Calculated properties

Formula & Symmetry & Case & Functional & Remark & Result \\
\hline
reaction SiCl₄* → SiCl₃* + Cl* on Ru/Si-terminated CsCl-type RuSi(110) precovered with 14.4 Si per nm² & - & 0.97 nm² surface supercell & optB88-vdW//rev-vdW-DF2 & the same calculation in rev-vdW-DF2 missed its lab check on clean surfaces' barriers; DFT didn't follow the whole path & activation energy from the adsorbed reactant 0.82 eV; TS energy vs. gas-phase reactant 0.28 eV \\
amorphous In-Zn-O with In:Zn = 1:3 & - & O atom (of a hydroxyl; neighbours Zn at 1.99 Å (which has 4 O), Zn at 1.99 Å (4 O), Zn at 1.99 Å (4 O); H at 1.033 Å; 1.03 Å from the defect) at interstitial H (charge +1; as a hydroxyl; nearest metals Zn at 2.4 Å, Zn at 2.4 Å, Zn at 2.5 Å, Zn at 2.5 Å and In at 3.0 Å) & LAK ΔSCF on r2SCAN geometries & a learned potential made the glass; includes a lasting rearrangement of the glass; without the cell's charged background, about 0.2 eV higher per unit of positive charge & O 1s XPS binding energy shift vs. the mean over O atoms in the defect-free film 1.03 eV \\
orthorhombic TiSi₂ & Cmcm & self-supporting film (orientation (010), thickness 4.96 nm), 36 atomic layers thick, Si surface and Ti subsurface layers on each side, 1.99 Å apart before relaxation & r2SCAN & - & relaxed d_1,2 (top layer = 1) 2.103 Å; relaxed d_2,3 (top layer = 1) 0.449 Å; relaxed d_3,4 (top layer = 1) 1.637 Å \\
hexagonal Ru & P6₃/mmc & solute element Mn at the (0001)-oriented free surface, (011̄9) vicinal, no reconstruction, average terrace width 10.5 Å, alternating A/B steps, first-layer Mn_Ru at the base of step B (close-packed, triangular microfacet), 1 Mn/8.1 Å of step & r2SCAN+rVV10 on rescaled PBEsol geometries & relaxed with another moment than this method's; this functional magnetizes the slab & local magnetic moment on Mn 3.2 μ_B \\
cubic Pd & Fm3̄m & interstitial Br (Brᵢ) diffusion, in 1 bar HBr + 1 bar H₂, dilute limit assumed, compound phases excluded & r2SCAN+rVV10 + harmonic transition-state theory on rescaled r2SCAN geometries and vibrations & not checked against measurements; run without spin, though r2SCAN would give the crystal moments; the small cell strains the interstitial, raising its energy; the small cell strains the saddle, raising its energy; the barrier differs much at the rougher settings that chose the path & log10 permeability in atoms/(m·s) at 100 °C -49.0; log10 permeability in atoms/(m·s) at 400 °C -19.3; log10 permeability in atoms/(m·s) at 800 °C -5.5 \\
monoclinic HfO₂ & - & Sn_Hf–Oᵢ complex, +1 charge state, S = 1/2, symmetry close to C1 & r2SCAN on HSE06 geometries & - & N↑ − N↓ summed over all Hf atoms -0.02 electrons; N↑ − N↓ summed over all O atoms 1.02 electrons; N↑ − N↓ summed over all Sn atoms 0.00 electrons \\
gas-phase protolysis MoCp2Cl2 + HCOOH → Mo(HCOO)CpCl2 + CpH & - & - & ωB97X-D3(BJ) & - & ΔS‡ (298 K, 1 bar, singlet path, vs. separated reactants) -197.4 J/(mol K); ZPE contribution to ΔH‡ relative to the separated reactants on the singlet surface -9.7 kJ mol⁻¹ \\
an O vacancy with added SH near the interface of amorphous HfO2 on amorphous In2O3 & - & 0.6 Å into the amorphous In2O3 from interface 1 & HSE06 & one site in one model; a lower state of another sort isn't counted; a lower structure may be missing; the passivant doesn't stay bonded at the defect; includes a wider rearrangement of the stack; its depth differs with its charge; not checked against measurements & passivation reaction energy (negative if exothermic) exchanging atoms with orthorhombic S8 and H2 molecules (Fermi level at mid-gap of amorphous In2O3) -2.56 eV; E_reaction (passivation by H₂S, −1/2 H₂) at E_F = E_midgap of a-In₂O₃, negative for exothermic -2.13 eV \\
amorphous In-Ga-O with In:Ga = 1:1 & - & O atom (bonded to 1 In and 2 Ga at 1.85 to 2.12 Å), defect-free, melt-quenched sample 5 & r2SCAN with semicore states & such values missed their lab check; a learned potential made the glass & nuclear quadrupole coupling constant C_Q of ¹⁷O 5.76 MHz \\
Ge-Ge bond oxidation of GeH(GeH₃)(OH)-GeH₃ (germanium cluster model) by H₂O₂ with HCl in aqueous solution & - & microsolvated by 3 additional waters, 1 M etchant with its components preassociated, oxidation via a stepwise route & ωB97M-V/C-PCM//B3LYP-D4 & this method missed its lab check & complexation free energy at 25 °C (reactant complex minus separated reactants) 18.3 kJ mol⁻¹; free-energy difference at 25 °C (first intermediate, an adduct, minus separated reactants) 5.8 kJ mol⁻¹; Gibbs energy ΔG of the 2nd intermediate (addition complex) relative to the infinitely separated reactants at 25 °C 26.1 kJ mol⁻¹; Gibbs energy of the third transition state relative to the separated reactants (2 Ge-O bonds form, Ge-Ge breaks, O-O breaks and H transfer, 25 °C) 112.4 kJ/mol; product-complex free energy at 25 °C, referenced to the free reactants -359.4 kJ mol⁻¹ \\
clean Al(111) & - & C atom (bonded to 3 H and N; one of 8 alike) of intact adsorbed Zr(NMe2)4, coverage = 0.91/nm2 & RPBE ΔSCF on r2SCAN+rVV10 geometries & not checked against measurements & core-level C 1s binding-energy shift (relative to C bonded to 3 H and N in gaseous Zr(NMe2)4, a mean over 8 such atoms, after adding the adsorbate-free surface's work function) -1.08 eV \\
monoclinic (P21/c) HfO₂ where Y occupies 6.25% of the cation sites and H occupies 3.12% of the anion sites & - & zero stress, one Hf₃₀Y₂O₆₂H₂ special quasirandom structure (SQS) & PBEsol & not checked against measurements & shortest lattice parameter of the pseudocubic cell 5.118 Å; second-longest pseudocubic lattice parameter 5.177 Å; largest pseudocubic lattice parameter 5.291 Å \\